Simulation summary

Q: What does HSE06-D3(BJ)//r2SCAN+rVV10 with a ωB97M-V cluster correction give for the etch step I(g) → I (on the site's own Ge), with the surface's Ge-I parted (the first reaction of I• near the Ge-Si back bond of (*Si)GeI3) on Si(111) with one H on each top Si atom (A = 1.15 nm² per surface cell) (remark: not checked against measurements; without the halogen atom's spin-orbit coupling)?
A: The adsorption energy E$_{ads}$ prior to reaction, with negative values for exothermic adsorption is -0.42 eV and the energy of reaction, separated reactants to product is -0.45 eV.

Q: What does rev-vdW-DF2//r2SCAN+rVV10 give for the reaction O-SiMe3* + NH3 → O-H* + SiMe3(NH2) (inhibitor's displacement; following O-H* + SiMe3(NMe2) → O-SiMe3* + HNMe2; the grafted Si is bonded to one O of the surface) on α-cristobalite SiO$_{2}$(101) with single silanols (one OH per surface Si) at 4.9 per nm² (lateral cell area of 1.63 nm²) (remark: not checked against measurements)?
A: The E$_{ads}$ of the unreacted molecule (negative = bound) is -0.69 eV, the energy of reaction between isolated reactants and isolated products is 1.00 eV, the reaction energy excluding product desorption (separated reactants to adsorbed products) is 0.19 eV and the energy cost of desorbing the gaseous product from the surface is 0.81 eV.